Task: estimate the SevenNet-l3i5 (machine-learned potential) result for InGaAl2Se6 (R3).
Answer: heat of formation -0.57 eV per atom

Q: What does r2SCAN give for NbWS$_{2}$Te$_{2}$ (P3m1, #156) (remark: doubtful: it includes the strain energy of another functional's geometry)?
A: The heat of formation is -0.60 eV per atom.

Task: estimate the r2SCAN+rVV10 result for SnGeCO (P3m1, #156).
Answer: heat of formation 0.12 eV per atom

Q: What does PET-OMAD-S (machine-learned potential) give for HfTaN2 (P-6m2)?
A: The heat of formation is -1.61 eV per atom.

Q: What does LDA give for TiWS$_{3}$Se (P3m1, #156) (remark: doubtful: it includes the strain energy of another functional's geometry)?
A: The heat of formation is -1.19 eV per atom.

Task: estimate the PBEsol result for La$_{3}$YO$_{6}$ (lanthanum yttrium oxide) (P3m1, #156) (remark: doubtful: it includes the strain energy of another functional's geometry).
Answer: heat of formation -3.47 eV per atom

Task: estimate the r2SCAN result for Pb$_{2}$NiWO$_{6}$ (lead nickel tungsten oxide) (Fm$\bar{3}$m, #225).
Answer: heat of formation -1.72 eV per atom

Q: What does r2SCAN give for the Co-Cu-Al compound Co$_{2}$CuAl$_{3}$ (C2/m, #12) (remark: doubtful: it includes the strain energy of another functional's geometry)?
A: The heat of formation is -0.16 eV per atom.